{"compound": "AgCu8", "space_group": "C2/m", "method": "LDA", "remark": "doubtful: it includes the strain energy of another functional's geometry", "energy per atom referenced to the I4/mmm structure [meV per atom]": 5.95}